r2SCAN+rVV10 predicts that Sr3ScP3 [Pnma] has a mean phonon frequency (Sr) of 112 cm-1, a mean phonon frequency (Sc) of 226 cm-1 and a mean phonon frequency (P) of 221 cm-1. DFT-r2SCAN predicts that Mo1 Ni1 P2 [P6_3/mmc] has a highest phonon energy of 52 meV. DFT-r2SCAN gives Na2Zn(SeO4)2·2H2O [P-1] an isochoric specific heat at 298 K of 0.708 J/(g K). DFT-r2SCAN gives skutterudite IrSb3 (remark: without LO-TO splitting) a highest zone-center phonon of 210 cm⁻¹.